Within r2SCAN meta-GGA, Na₄KRbH₆ in C2/m is found to have a mean separation ⟨d⟩ between potassium and its 8 closest neighbors of 3.031 Å and a mean separation ⟨d⟩ between rubidium and its 8 closest neighbors of 3.045 Å.

ordered K₀.₅Rb₀.₅NaCdTe₂ in C222 was studied in r2SCAN meta-GGA, where its mean separation ⟨d⟩ between potassium and its 8 closest neighbors equals 3.948 Å.